Compound, Symmetry, System, Method, Result
tiemannite (mercury selenide), -, -, PBEsol, E − E(P63/mmc) -111.4 meV/atom
Ni2In-type calcium hydride, No. 194, started as Cmcm, LDA, E − E(P63/mmc) 0.00 meV/atom; median optical transition energy 4.845 eV